## amorphous gallium zinc oxide with an atomic Ga:Zn ratio of 5:1, Ga atom (bonded to 5 O; 3.34 Å from the defect) at an O vacancy (charge +2; the missing O was bonded to 2 Ga and 1 Zn; nearest metals Zn at 2.2 Å, Ga at 2.4 Å, Ga at 2.9 Å, Zn at 3.3 Å and Ga at 3.3 Å)
r2SCAN results
remark: not checked against measurements; a learned potential made the glass; includes a lasting rearrangement of the glass; without the cell's charged background, about 0.2 eV higher per unit of positive charge; with the core hole its sign may differ
initial-state Ga 1s binding-energy shift (relative to its element's mean in the defect-free film): -0.48 eV
initial-state Ga 1s binding-energy shift (relative to the same atom without the defect): -0.08 eV

## hydroxylated (1̄11) surface of monoclinic HfO₂ with 2.3 terminal and 2.3 bridging OH groups per nm², C atom (bonded to 3 H and Hf, and to Hf of the surface) of intact adsorbed HfCp2Me2, adsorption density 0.76 nm⁻²
r2SCAN on r2SCAN+rVV10 geometries results
Bader charge of C (ground state): -0.52 e
Bader charge of C (with the core hole, counting its charge): -1.28 e
adsorbate's gain of Bader electrons with the core hole (which overstates the charge transfer): 0.13

## C [Fd-3m], B on C's site next to B on C's site, charge -1, spin 1/2, about D3d symmetry, nucleus: C with 4 C at 1.53 to 1.55 Å, 2.44 Å from the atom with the most spin, mean of 6 alike
PBEsol on HSE06 geometries results
isotropic ¹³C hyperfine coupling a: 16.1 MHz
axial ¹³C hyperfine coupling b (A∥ = a + 2b): 3.94 MHz
net spin on the atom (in its Voronoi cell): 0.029 electrons

## amorphous In-Zn oxide (In:Zn = 1:2), Zn atom (bonded to 4 O; 3.56 Å from the defect) at an O vacancy (charge +2; the missing O was bonded to 1 In and 3 Zn; nearest metals Zn at 2.3 Å, In at 2.4 Å, Zn at 2.8 Å, Zn at 2.9 Å and Zn at 3.0 Å)
r2SCAN results
remark: such values missed their lab check; a learned potential made the glass; the sign means little, as η is near 1
quadrupole coupling C_Q of ⁶⁷Zn: 20.9 MHz
field-gradient asymmetry η: 0.95